First-principles data

When Nb2PtSn [P4/mmm, #123] is calculated with DFT (r2SCAN), the 4d orbital population per Nb atom (occupied states) is 4.3, the occupied Nb 4d band center relative to the Fermi level is -2.31 eV, the 5d orbital population per Pt atom (occupied states) is 8.9, the occupied Pt 5d band center relative to the Fermi level is -3.78 eV, the 5s orbital population per Sn atom (occupied states) is 1.2 and the occupied Sn 5s band center relative to the Fermi level is -8.76 eV.

We ran DFT (r2SCAN) on Mg2Rh3Sn [Cmmm] and found that its 4d orbital population per Rh atom (occupied states) is 8.7, its occupied Rh 4d band center relative to the Fermi level is -2.25 eV, its 5s orbital population per Sn atom (occupied states) is 1.3, its occupied Sn 5s band center relative to the Fermi level is -8.56 eV, its 5p orbital population per Sn atom (occupied states) is 2.8 and its occupied Sn 5p band center relative to the Fermi level is -4.12 eV.

We ran DFT (r2SCAN) on Ba3Pd2In [P21/c, #14] and found that its 5p orbital population per Ba atom (occupied states) is 6.0, its occupied Ba 5p band center relative to the Fermi level is -14.27 eV, its 4d orbital population per Pd atom (occupied states) is 9.6, its occupied Pd 4d band center relative to the Fermi level is -2.89 eV, its 5s orbital population per In atom (occupied states) is 1.5 and its occupied In 5s band center relative to the Fermi level is -5.40 eV.

When Sc3Fe2Ge4 [P-1, #2] is calculated with DFT (r2SCAN), the 4p orbital population per Ge atom (occupied states) is 3.2 and the occupied Ge 4p band center relative to the Fermi level is -3.25 eV.

We ran DFT (r2SCAN) on LiCa2Al [Fm-3m, #225] and found that its 3p orbital population per Al atom (occupied states) is 3.7 and its occupied Al 3p band center relative to the Fermi level is -0.90 eV.

When Fe15Si [Pm-3m, #221] is calculated with DFT (r2SCAN), the 3d orbital population per Fe atom (occupied states) is 6.8, the occupied Fe 3d band center relative to the Fermi level is -2.40 eV, the 3p orbital population per Si atom (occupied states) is 3.3 and the occupied Si 3p band center relative to the Fermi level is -4.52 eV.

When Ca4CoSn8 [Pmm2] is calculated with DFT (r2SCAN), the 3d orbital population per Co atom (occupied states) is 8.1, the occupied Co 3d band center relative to the Fermi level is -1.63 eV, the 5s orbital population per Sn atom (occupied states) is 1.6, the occupied Sn 5s band center relative to the Fermi level is -7.10 eV, the 5p orbital population per Sn atom (occupied states) is 3.0 and the occupied Sn 5p band center relative to the Fermi level is -2.42 eV.

When Ba2U3S8 [C2/m, #12] is calculated with r²SCAN+rVV10, the 5p orbital population per Ba atom (occupied states) is 6.0, the occupied Ba 5p band center relative to the Fermi level is -13.36 eV, the 6d orbital population per U atom (occupied states) is 2.3, the 5f orbital population per U atom (occupied states) is 2.9, the occupied U 5f band center relative to the Fermi level is -1.07 eV and the 3p orbital population per S atom (occupied states) is 4.7.